Simulation summary

We ran r²SCAN on silver aluminium sulfide (P3m1) ((0001)-plane biaxial strain: -3%) and found that its elastic strain energy is 18.14 meV atom⁻¹ and its mean in-plane stress σ∥ (positive = tensile) is -5.565 GPa.